Computed values

1. tetragonal SnSiO₄ in I4̄, #82, (100) face, 7.9 Å film: PET-OMAD-S (machine-learned potential) E_surf 0.39 J m⁻²
2. orthorhombic HfTi₃O₈ in C222, #21, N incorporated on the O sublattice (N_O) (site 1 of 3), 1 in 24: DFT-PBEsol substitution energy E_sub 5.07 eV